Calculated properties

Crystal; Symmetry; System; Method; Remark; Result
titanium platinum silicide TiPtSi; Pnma; (1 0 0) facet, terminated by Ti over Pt; r2SCAN; -; surface relaxation Δz of the outer Ti atoms (relative to the slab center, outward positive) -0.34 Å
zirconium chromium phosphide ZrCrP; Pnma; (2 1 0) facet, terminated by P over Zr; r2SCAN; -; surface energy σ 1.69 J/m²
Be2SnSiP4(0 0 1) surface; I-4; terminated by half a layer of BeSn over 2 P, from the bulk band edges; r2SCAN; -; ionization potential 5.02 eV
CaYAu2Ga4 intermetallic; Amm2; (1 0 0) facet, terminated by Ga over Ga and YAu; r2SCAN; -; work function Φ 4.31 eV
bismuth copper oxide BiCuO2; P21/m; Cu on the Bi site (CuBi); r²SCAN+rVV10 with HSE06 band edges; further charges may be stable; "number of unpaired electrons (q = 0) 0.00; number of unpaired electrons (q = -1) 1; number of unpaired electrons (q = -2) 0.00"
zincblende SiC; -; O-Al pair (OC–AlSi); r2SCAN; -; E_rel (lowest found at r = 3.61 Å, q = +1, zero at the nearest pair) 1.03 eV
Sr2SnO4; Cmce; O migration by the vacancy mechanism, charge: -2, path: the easiest; HSE06 on a learned potential's paths; -; migration barrier 0.38 eV
Ag2SiO3; P212121; F-on-O substitution (FO), site 4a at 0.1 0.94 0.96, in equilibrium with the phases into which the crystal would decompose; r²SCAN with HSE06 band edges; further charges may be stable; "ΔEf(q = +1) with the Fermi energy at the VBM -0.03 eV; ΔEf(q = 0) with the Fermi energy at the VBM 1.90 eV"